DFT results

DFT-r2SCAN predicts that monoclinic Ga2AlAs3 (space group P2_1, #4) has a cell length a of 3.999 Å, a length of lattice vector b of 6.589 Å and a c of 10.57 Å.
DFT-PBEsol gives the point defect Ag_{Pt} (site 3 of 4) in monoclinic ordered PtGe0.25Si0.75 (space group Pm, #6) (1 in 16) a cell length a of 5.644 Å, a length of lattice vector b of 3.630 Å, a c of 5.981 Å, an avg. dopant–NN distance (10 neighbors) of 2.711 Å and an atomic volume change ΔΩ/Ω0 of 0.646 %.
rev-vdW-DF2 predicts that the point defect Sb_{W} in hexagonal ordered W0.5Mo0.5Se2 (space group P-6m2, #187) (under +2.4% of biaxial strain in the (0001) plane, 1 in 4) has a cell length a of 3.358 Å, a c of 12.93 Å, an avg. dopant–NN distance (6 neighbors) of 2.690 Å and an atomic volume change ΔΩ/Ω0 of -0.243 %.
DFT-PBEsol predicts that NbTe4 (space group P4/mcc) has a cell length a of 6.466 Å, a c of 6.774 Å, a mass density of 7.075 g/cm^3, a ⟨dNN⟩ of 2.862 Å and an average distance between Nb and its 8 nearest neighbours of 2.862 Å. As measured, it has a = 6.496, c = 6.823 Å (tetragonal, subcell of a 2a x 2b x 3c supercell).
DFT-r2SCAN predicts that the point defect Si_{As} in cubic Ag3AsS4 (silver thioarsenate) (space group P-43m, #215) (1 in 4) has a cell length a of 5.641 Å, an avg. dopant–NN distance (4 neighbors) of 2.134 Å and an atomic volume change ΔΩ/Ω0 of -1.233 %.
DFT-PBEsol predicts that the point defect Si_{As} (6-fold site) in a sheet of As2Te3 (arsenic tritelluride) (1 in 12) has a cell length a of 3.956 Å, a length of lattice vector b of 9.899 Å, a thickness between the outermost atoms of 6.042 Å, an avg. dopant–NN distance (6 neighbors) of 2.747 Å and a change in the in-plane area per atom of -1.634 %.
DFT-PBEsol gives the point defect Ni_{Co} (next to 6 Co, 1 Ge and 6 Si) in rhombohedral ordered CoGe0.25Si0.75 (space group R3, #146) (6.25% Ni) a cell length a of 6.251 Å, a c of 7.718 Å, an avg. dopant–NN distance (13 neighbors) of 2.544 Å and an atomic volume change ΔΩ/Ω0 of 0.245 %.
DFT-PBEsol predicts that monoclinic SiO2 (silica) (space group C2, #5) has a cell length a of 6.855 Å, a length of lattice vector b of 7.667 Å and a c of 6.768 Å.
DFT-PBE predicts that S substituting for As (next to 2 Al and 2 Ga) in GaAl2As3 (space group I-4m2) (16.7% S) has a cell length a of 4.061 Å, a c of 17.14 Å, an avg. dopant–NN distance (4 neighbors) of 2.483 Å and an atomic volume change ΔΩ/Ω0 of -0.289 %.
DFT-PBEsol gives a (0001) film of Li (lithium metal) (about 10 Å thick) a cell length a of 3.053 Å, a ⟨dNN⟩ of 2.983 Å and a thickness between the outermost atoms of 7.260 Å.
DFT-PBE gives a (111) film of Li2Te (lithium telluride) (about 11 Å thick) a cell length a of 4.612 Å, a ⟨dNN⟩ of 2.779 Å and a thickness between the outermost atoms of 8.889 Å.
DFT-r2SCAN gives trigonal GeSi2C2Sn (space group P3m1, #156) a cell length a of 3.509 Å and a c of 8.730 Å.
rev-vdW-DF2 gives H substituting for O (site 1 of 5) in SnWO5 (space group Pmma) (5% H) a cell length a of 3.893 Å, a length of lattice vector b of 3.662 Å, a c of 14.92 Å, an avg. dopant–NN distance (2 neighbors) of 2.041 Å and an atomic volume change ΔΩ/Ω0 of 2.362 %.
DFT-r2SCAN gives cubic lutetium dihydride a cell length a of 4.992 Å. In the lab, it shows a = 5.033 Å (fluorite type).
DFT-PBE predicts that a (110) film of NiPt (about 8 Å thick ({100} on the underlying cubic axes)) has a cell length a of 3.624 Å, a length of lattice vector b of 3.845 Å, a ⟨dNN⟩ of 2.593 Å and a thickness between the outermost atoms of 5.699 Å.
rev-vdW-DF2 gives hexagonal ordered W0.75Mo0.25Te2 (space group P-6m2, #187) a cell length a of 3.535 Å and a c of 28.21 Å.